Calculated properties

| formula | symmetry | system | theory | remark | result |
|---|---|---|---|---|---|
| Mg2Zn3Te5 | R3m | (010) surface, 6.6 Å film | PBEsol | - | IP 5.49 eV |
| AlSb | F-43m | neutral Sb vacancy, 32-atom cell | PBE+D3(BJ) | doubtful | total spin moment m_s of the cell 0.333 μB; highest spin moment of any atom 0.051 μB |
| NbNiSi | No. 216 | (110) face, thickness t = 9.8 Å | PBE+rVV10L | doubtful: it includes the strain energy of another functional's geometry | surface energy γ 1.96 J m-2 |
| YHf2B6 | R-3m | - | PBEsol | - | polycrystalline longitudinal elastic wave velocity v_l 7.630 km/s; v_t (polycrystal) 4.970 km/s; Debye characteristic temperature from elastic data 744.2 K |
| W2CSi | P-6m2 | - | r2SCAN | - | second-order elastic constant C13 204.8 GPa; second-order elastic constant C33 608.9 GPa; second-order elastic constant C44 236.7 GPa; Voigt-Reuss-Hill Poisson ratio ν_VRH 0.248; polycrystalline longitudinal elastic wave velocity v_l 6.321 km/s; v_t (polycrystal) 3.659 km/s |
| GaAl2As3 | P3m1 | (11-20) surface, 8.0 Å film | r2SCAN+D4 | doubtful: it includes the strain energy of another functional's geometry | surface energy γ 0.91 J m-2 |
| SnGeSe₂S₂ | - | atomically thin sheet | PBE+D3(BJ) | doubtful: it includes the strain energy of another functional's geometry | E_mix (reference: SnGeSe₄ and SnGeS₄ sheets of the same type) -2.983 meV/atom |
| Li₄RhH₄ | No. 87 | - | PBEsol | - | density of electronic states g(E) within roughly 0.4 eV on either side of the Fermi level 0.141 states/eV per atom |
| TaVO₅ | No. 11 | (010) face, thickness t = 5.6 Å | r2SCANh | - | theoretical energy gap 3.28 eV |
| Zr3S4Se2 | - | neutral Zr vacancy (site 2 of 2) in a sheet, 27-atom cell | PBEsol | doubtful: the moment doesn't fit the electron count, so bands are partly filled on this k-mesh | theoretical widest band gap in the vicinity of the Fermi level 0.868 eV; theoretical E_gap (HOMO-LUMO) 0.000 eV |
| ordered InP₀.₅As₀.₅ | No. 156 | (112̄0) face, thickness t = 6.3 Å | GLLB-SC | - | theoretical energy gap 2.19 eV |
| HfZrC2 | P4/mmm | (110) surface, 9.2 Å film | LDA | - | surface energy γ 2.06 J m-2 |
| rutile TiO₂ | No. 136 | neutral H in an interstitial position, supercell size: 24 atoms, chemical potential limit: Ti-rich | PET-OMAD-S (machine-learned potential) | - | defect formation enthalpy ΔH_f 0.10 eV |
| WSSe | No. 160 | atomically thin sheet, 3 layers thick | LDA | - | energy of cleavage 0.25 J m-2 |
| TiWGe₂Si₂ | No. 22 | (110) face, thickness t = 8.2 Å | PBEsol | - | surface energy γ 2.12 J m-2 |
| Pb₄CdSTe₄ | No. 160 | (112̄0) face, thickness t = 8.8 Å | PBEsol | - | IP 4.80 eV |